formula  system  method  remark  result
non-crystalline HfSiO$_{4}$  reaction Si-O + H2 → Si-H + H-O of one molecule with one Si-O bond, lowest identified by screening such bonds  PBE0-D3(BJ) on r²SCAN+rVV10 geometries  the same calculation in r2SCAN+rVV10 missed its lab check on reaction energies; a learned potential made the glass; the search is unsure in glasses with a metal; the attacked bond doesn't fully break  energy of the product minus that of the free molecule plus the empty glass 0.06 eV
Pt(CH$_{3}$)$_{2}$_ads + H_ads → Pt(CH$_{3}$)_ads + CH$_{4}$_ads over PtSi(011) with Si termination (cell axes b < a < c)  -  optB88-vdW//rev-vdW-DF2  this method puts whole depositions too far uphill; a pose with a barely broken bond is lower  reaction energy at infinite separation of the adsorbed species 0.17 eV
Si(110), with one H on each top Si atom  etch step (*Si)SiF3 + HF(g) + NH3(g) → *SiH + NH3(g) + SiF4(g) (HF breaking the last Si-Si back bond, with NH3 as the proton's relay; once the site has reacted with 2 HF), 1.25 nm² cell  HSE06-D3(BJ)//r²SCAN+rVV10  not checked against measurements; may include the relief of strain in an etched pit  relative energy of the separated products (separated reactants = 0) -2.38 eV; reaction energy before product desorption (relative to isolated reactants) -2.81 eV; total desorption energy of the two gaseous products 0.43 eV
methylated amorphous SiO$_{2}$ with 2.8 Si-CH$_{3}$/nm² and 1.4 OH/nm² (model of SiOCH)  reaction OH* + imidazole → N2C3H3* + H2O, lateral cell area: 1.45 nm²  HSE06-D3(BJ)//r²SCAN+rVV10  not checked against measurements; one patch of a glass that a learned potential made; the slab may have a lower form  ΔE, separated reactants → adsorbed products -0.16 eV; overall energy change of reaction from isolated reactants to isolated products 0.35 eV; product desorption energy 0.51 eV
otherwise clean Si(001)-2×1, with one C atom in the nearest like top site that isn't bonded to the site  reaction Cl* + H* → HCl(g) (recombinative desorption) at neighbouring atoms of two dimers in one row (Si-Cl and Si-H), 2.36 nm² cell  rev-vdW-DF2//r²SCAN+rVV10  not checked against measurements; a state with two lone dangling bonds may have a lower, spin-polarized form  reaction energy including product desorption 2.38 eV
Cu$_{2}$O(100) with 5.6×10¹⁴ cm⁻² bridging OH (copper native oxide model)  reaction HfCpCl3 → Hf(C5H5)Cl2* + Cl* (with one of the surface's OH pulled off it and onto the Hf, so that the unit has no bond to the surface; HfCpCl3 = trichloro(cyclopentadienyl)hafnium), lateral cell area: 1.43 nm²  optB88-vdW//r²SCAN+rVV10  not checked against measurements; a product has no bond to the surface, and might desorb  ΔE, separated reactants → adsorbed products -1.35 eV
non-crystalline Zn$_{2}$SiO$_{4}$  reaction Si-O + HF → Si-F + H-O of one molecule with one Si-O bond, lowest identified by screening such bonds  r²SCAN+rVV10  this method missed its lab check on reaction energies; a learned potential made the glass; the search is unsure in glasses with a metal  energy of the product minus that of the free molecule plus the empty glass -1.14 eV
EtCp–SiH$_{3}$ bond cleavage in adsorbed cyclo[C(CH$_{2}$CH$_{3}$)(SiH$_{3}$)CHCHCHCH] on Si-terminated NiSi$_{2}$(111) (both fragments adsorbed)  -  optB88-vdW//rev-vdW-DF2  not checked against measurements  reaction energy at infinite separation of the adsorbed species -0.85 eV
the reaction Mo(PhMe)2* → Mo(cyclo[C(CH2)CHCHCHCHCH])(PhMe)* + H* on Mo(110)  -  RPBE//rev-vdW-DF2  this method puts whole depositions too far uphill  reaction energy at infinite separation of the adsorbed species -2.07 eV
bond-breaking step CH$_{4}$* → CH$_{3}$* + H* on iodine-precovered ruthenium (0001), 5.9 I nm⁻²  simulation cell of 1.02 nm² in the surface plane  optB88-vdW//rev-vdW-DF2  not checked against measurements  reaction energy at infinite separation of the adsorbed species 0.36 eV
a-Al$_{2}$O$_{3}$ slab with 7.2 surface OH per nm²  reaction O-H* + MoO2Cl2 → O-MoO2Cl* + HCl at a full inhibitor layer of butylamine (bound by BuNH2 + OH* → C4H10N* + H2O; 3.6 per nm²), less one molecule per cell,, lateral cell area: 1.11 nm²  rev-vdW-DF2//r²SCAN+rVV10  not checked against measurements; one patch of a glass that a learned potential made; the slab has a lower form  ΔE, separated reactants → adsorbed products -0.90 eV
the reaction MoO(NH2)Cl3* → MoO(NH)Cl3* + H* on Mo/N-terminated β-Mo2N(001)  -  r²SCAN+rVV10//rev-vdW-DF2  this method puts whole depositions too far uphill  reaction energy at infinite separation of the adsorbed species 0.28 eV
clean Ir(111)  reaction GeH4 → GeH3* + H* (dissociative adsorption), 1.02 nm² slab cell  RPBE//r²SCAN+rVV10  not checked against measurements; other bonds change too  energy of reaction, from isolated reactants to product -1.49 eV
the reaction WOF4* + H* → WOF3* + HF* on W(110)  -  r²SCAN+rVV10//rev-vdW-DF2  this method puts whole depositions too far uphill  reaction energy at infinite separation of the adsorbed species 1.02 eV
SiH$_{2}$Cl$_{2}$_ads → SiH$_{2}$Cl_ads + Cl_ads on silicon-terminated TiSi$_{2}$(111) with the C54 structure  -  r²SCAN+rVV10//rev-vdW-DF2  not checked against measurements  reaction energy at infinite separation of the adsorbed species -0.25 eV
reaction Ti(CH3CH(CH2)CH3)CpCl2* → Ti(CH3C(CH2)CH3)CpCl2* + H* on Al-terminated γ-TiAl(110)  -  r²SCAN+rVV10//rev-vdW-DF2  this method puts whole depositions too far uphill; the slab's lower magnetic state isn't used  reaction energy at infinite separation of the adsorbed species 0.18 eV